DFT results

When γ-InSe (R3m) with 3.12 at.% of the In sublattice occupied by Sn (5.3×10^20 cm^-3) (bulk layered crystal, periodic array of neutral dopants, site beside 3 Se and 1 In (in its layer's upper half, along z), at the undoped r2SCAN+rVV10 lattice, second-lowest competing form, moved to the site beside 3 Se and 1 In (in its layer's lower half, along z), site symmetry 3m) is calculated with r2SCAN+rVV10 (remark: not checked against measurements), the energy relative to the preferred form with site symmetry m is 0.05 eV, the mean nearest-neighbor distance of Sn is 2.774 Å, the shortest nearest-neighbor distance of Sn is 2.694 Å, the longest nearest-neighbor distance of Sn is 3.014 Å, the displacement of Sn from the lattice site is 0.11 Å and the magnetic moment per dopant is 0.78 μB.
When F-doped 2H-MoTe$_2$ (P63/mmc) with 1% of Te sites substituted (2.6×10²⁰ cm⁻³) (bulk layered crystal, periodic array of neutral dopants, at the undoped r2SCAN+rVV10 lattice, a competing form, site symmetry 3m) is calculated with r2SCAN+rVV10 (remark: not checked against measurements), the energy relative to the preferred form with site symmetry m is 0.17 eV, the mean nearest-neighbor distance of F is 2.281 Å, the displacement of F from the lattice site is 0.60 Å and the magnetic moment per dopant is 0.95 μB.